Calculated properties

Si2Cl6 adsorbed on bare amorphous InGaZnO4, coverage 0.86 per nm², intact / r²SCAN+rVV10 (remark: one small patch, and a learned potential made the glass; at best metastable, as a reacted form is lower in r2SCAN+rVV10) / shortest Cl-In bond length between adsorbate and surface: 2.75 Å / shortest Cl-Zn bond length between adsorbate and surface: 2.41 Å / shortest Si-O bond length between adsorbate and surface: 1.68 Å / largest change in Si-Cl bond length on adsorption: 0.159 Å / largest adsorption-induced change in Si-Si bond length: 0.148 Å